crystal, system, theory, remark, mixing enthalpy ΔH_mix with respect to InGaO2 and NaGaO2 in the same 2D structure [meV/atom]
ordered NaIn0.5Ga1.5O3, free-standing 2D crystal, PBE, doubtful: the cell and its end members may not have kept one structure, -100.1
NaIn2Ga3O6, sheet, PBE, doubtful: the cell and its end members may not have kept one structure, -66.90